DFT results

crystal & case & functional & remark & result \\
\hline
splitting of surface-bound HI into hydrogen and iodine adatoms on the (110) face of molybdenum already carrying 2.7 CH$_2$CHCH$_2$ per square nanometer & cell cross-section 1.12 nm^2 & RPBE//rev-vdW-DF2 & - & transition-state energy relative to the adsorbed reactant 0.32 eV; reverse activation barrier from the separately adsorbed products 2.74 eV \\
unmodified RuO$_2$ (110) surface & ordered monolayer of the alcohol C8H18O (R-OH → RO* + H*, R = octyl, H* on a surface anion), grafting density 3.4 molecules/nm², 2 per simulation cell & rev-vdW-DF2 & r2SCAN+rVV10's magnetism here may be an artefact; without spin, though the layer may be magnetic & no. of gauche bonds in tails 0 per cell; mean number of surface anchoring bonds 1 per molecule; mean bond length between adsorbate O and surface Ru 1.96 Å \\
amorphous In-Ga oxide (In:Ga = 1:2) & Ga atom (with a share of the trapped electrons; neighbours O at 1.92, 1.94 and 1.95 Å; nearest metal Ga at 2.68 Å; 1.64 Å from the defect) at an O vacancy (charge 0; the missing O was bonded to 3 Ga; nearest metals Ga at 1.5 Å, Ga at 1.6 Å, Ga at 2.6 Å, In at 3.1 Å and Ga at 3.4 Å) & r2SCAN & such values missed their lab check; a learned potential made the glass & ⁷¹Ga quadrupole coupling C_Q (eQV_zz/h) -22.6 MHz; asymmetry η$_Q$ of the quadrupole coupling tensor 0.77 \\
amorphous InGaZnO_x (In/Ga/Zn molar ratio 3/1/1) & In atom (bonded to 5 O; 3.69 Å from the defect) at an O vacancy with one H 3.9 Å away (charge -1; as H on metal; the missing O was bonded to 2 In and 1 Zn; the metals nearest to the vacant site are Ga at 1.1 Å, Zn at 1.8 Å, Zn at 2.0 Å, In at 3.3 Å and Zn at 3.4 Å) & LAK on r2SCAN geometries & such values missed their lab check, which had only other elements; a learned potential made the glass; it may ionize in a larger cell; metals trap two of the electrons, and in HSE06 such forms are almost never as stable as charge +1 & nuclear quadrupole interaction constant C_Q(¹¹⁵In) -283 MHz \\
Ru(EtCp)(dmpd) adsorbed on Ru(10-15) precovered with 5.9 NH per nm² & 1.69 nm² cell, dmpd: 2,4-dimethylpentadienyl & rev-vdW-DF2 & this method missed its lab check on clean surfaces; the layer rearranges into a higher form than its reference, and a lower one may exist; the search may have missed a lower arrangement of the layer & adsorption energy ΔE$_{ads}$ (exothermic negative) -2.04 eV; change in adsorption energy relative to the clean surface (positive = weaker binding) 2.09 eV \\
monoclinic HfO$_2$ & W$_\text{Hf}$–Ba$_\text{Hf}$, charge -1, spin 1/2, about C1 symmetry, nucleus: W with 6 O at 1.76 to 2.11 Å, part of the defect and with the most spin & PBEsol on HSE06 geometries & - & net spin within the atom's Voronoi cell 0.707 electrons \\
a shorted capacitor of polar (Pca21) Hf0.5Zr0.5O2 (001) between N-ended TiN(111) electrodes & 8 cation planes thick, ordered alloy, rock-salt TiN strained to fit the film, abrupt single-domain model, polarization counted from cubic fluorite, with 1/2 O added for each outermost cation at its top interface, polarized toward the top interface & LDA on r2SCAN+rVV10 geometries & not checked against measurements; an electrode reconstructed; an electrode reconstructed in the reference capacitor & n-type Schottky barrier shift at the top interface with respect to the stoichiometric case -1.49 eV \\
iodine adatom on the Rh(111) surface precovered with 1.3 hfac per nm² & 1.57 nm² cell, hfac: hexafluoroacetylacetonate & rev-vdW-DF2 & - & net QTAIM charge on the adsorbate 0.06 e; ΔWF on adsorption -0.18 eV; ω$_{max}$ of the adsorbate (harmonic) 133 1/cm \\